formula  symmetry  functional  ΔHf [eV atom⁻¹]
Fr4NpF10  I4/m  DFT (r2SCAN)  -3.1
La3Co2Ni7  R-3m  DFT (r2SCAN)  -0.2
HfNiPt  P4/nmm  DFT (r2SCAN)  -0.8
HfZr2Sn2  P4/mbm  DFT (r2SCAN)  -0.5